Compound & Symmetry & Method & Empirical Vickers hardness estimate [GPa] & Longitudinal wave speed cL in a polycrystal [km/s] & Polycrystalline shear wave velocity [km/s] & θD^el [K] & observed \\
\hline
zinc-blende InSb & F-43m & PET-OMAD-S (machine-learned potential) & 3.530 & 3.750 & 2.029 & 206.9 & microindentation hardness 220 kgf/mm², longitudinal speed of sound 3.59 km/s (293 K), transverse speed of sound 1.91 km/s (293 K), Debye temperature 205 K (zincblende, from elastic constants, referred to 0 K) \\
GaB₃P₄ & P4̄3m, #215 & DFT (PBE) & 16.09 & 9.025 & 5.633 & 767.1 & - \\
ordered Sn₀.₃₇₅Si₀.₆₂₅ & P4̄3m, #215 & DFT (PBE) & 6.265 & 5.435 & 3.223 & 359.6 & - \\
zincblende gallium antimonide & F4̄3m, #216 & DFT (PBEsol) & 4.682 & 4.079 & 2.357 & 255.1 & Knoop hardness 4.48 GPa (sphalerite, varies by 0.27 GPa with indenter orientation), longitudinal speed of sound 4.3 km/s, transverse speed of sound 2.52 km/s, Debye temperature 269 K (zincblende, calorimetric, low-temperature limit) \\